Simulation summary

When an O atom (bonded to 4 In; 3.03 Å from the defect) at an O vacancy with one H 4.3 Å away (charge -1; as H on metal; the missing O was bonded to 2 In and 1 Ga; the metals nearest to the vacant site are In at 1.8 Å, In at 2.0 Å, In at 2.2 Å, In at 2.3 Å and In at 3.8 Å) in amorphous In-Ga oxide (In:Ga = 2:1) is calculated with r²SCAN (remark: not checked against measurements; a learned potential made the glass; it may ionize in a larger cell; metals trap two of the electrons, and in HSE06 such forms are almost never as stable as charge +1; without the cell's charged background, about 0.2 eV higher per unit of positive charge; with the core hole its sign may differ), the initial-state O 1s core-level binding energy shift relative to the O average in the defect-free film is 0.68 eV and the initial-state chemical shift of the O 1s XPS binding energy from the same atom's defect-free value is -0.01 eV.
When an O atom (bonded to 1 Ga and 3 Zn; 3.01 Å from the defect) at an O vacancy (charge +2; the missing O was bonded to 2 Ga and 2 Zn; nearest metals Ga at 1.8 Å, Ga at 2.0 Å, Zn at 2.1 Å, Zn at 2.6 Å and Zn at 3.4 Å) in non-crystalline Ga-Zn oxide of metal composition Ga:Zn = 1:1 is calculated with r²SCAN (remark: not checked against measurements; a learned potential made the glass; without the cell's charged background, about 0.2 eV higher per unit of positive charge; with the core hole its sign may differ), the initial-state O 1s core-level binding energy shift relative to the O average in the defect-free film is 0.13 eV and the initial-state chemical shift of the O 1s XPS binding energy from the same atom's defect-free value is 0.20 eV.
We ran r²SCAN on an O atom (bonded to 2 In and 1 Ga; 2.89 Å from the defect) at an O vacancy holding one H (charge -1; as H on metal; the missing O was bonded to 2 In and 1 Ga; nearest metals Ga at 1.9 Å, In at 2.3 Å, In at 2.3 Å, In at 3.3 Å and In at 3.5 Å) in amorphous oxide with a metal composition of In:Ga:Zn = 3:2:1 (remark: not checked against measurements; a learned potential made the glass; it may ionize in a larger cell; metals trap two of the electrons, and in HSE06 such forms are almost never as stable as charge +1; without the cell's charged background, about 0.2 eV higher per unit of positive charge; with the core hole its sign may differ) and found that its initial-state O 1s core-level binding energy shift relative to the O average in the defect-free film is -0.58 eV and its initial-state chemical shift of the O 1s XPS binding energy from the same atom's defect-free value is 0.22 eV.
When an O atom (bonded to 4 Zn; 2.73 Å from the defect) at an O vacancy holding two H (charge 0; as two H on metals; the missing O was bonded to 4 Zn; nearest metals Zn at 1.9 Å, Zn at 1.9 Å, Zn at 2.3 Å, Zn at 2.4 Å and Zn at 3.1 Å) in non-crystalline In-Zn oxide of metal composition In:Zn = 1:5 is calculated with r²SCAN (remark: not checked against measurements; a learned potential made the glass; with the core hole its sign may differ), the initial-state O 1s core-level binding energy shift relative to the O average in the defect-free film is -0.09 eV and the initial-state chemical shift of the O 1s XPS binding energy from the same atom's defect-free value is 0.10 eV.